Simulation summary

Al-terminated Al3Ti(110) with one Al atom in the surface plane replaced by F, optimized geometry has F off its nominal site
functional: rev-vdW-DF2
remark: this method missed its lab check on pure metals
formation energy of substitutional F on the Al site relative to HF(g) − 1/2 H2(g) and Al(s): -0.57 eV
E_segr from a like site at 5.4 Å depth to this site (negative if exothermic): -2.57 eV

gaseous IrBr2, name: iridium dibromide
functional: ωB97M-V//ωB97X-D3(BJ)
anion energy change on optimisation from the neutral molecule's geometry: -0.08 eV

surface reaction CHCHCHCC(ad) → CHCHCH(ad) + C2(ad) on Si-terminated CoSi2(111) after deposition of 16.1 Si atoms/nm², 1.12 nm² of surface per periodic cell
functional: rev-vdW-DF2
remark: the surface itself rearranges
d(C–C) at the saddle point for the bond being cleaved: 2.20 Å
magnitude of the imaginary frequency at the transition state in the rigid-slab approximation: 393 cm^-1
net charge on the adsorbate at the saddle point (Bader partitioning): -3.60 e
ZPVE correction to the forward barrier height: -0.09 eV

a shorted capacitor of wurtzite Al0.67Sc0.33N (0001) between Ti-ended TiN(111) electrodes, 8 cation planes thick, ordered alloy with zigzag chains of the rarer cation, at +2% biaxial strain, rock-salt TiN strained to fit the film, abrupt single-domain model, at the interface that the polarization points away from
functional: r2SCAN+rVV10
remark: not checked against measurements
film–electrode spacing, measured from the outermost cations to the first electrode plane: 2.42 Å
electrode rumpling (first atomic layer): 0.10 Å
areal Bader charge density of the nearer half of the electrode: 5.59 e/nm²
mean QTAIM charge of the outermost N atoms in the film: -2.18 e
maximum height of the film's N atoms above its outermost cation plane: 0.82 Å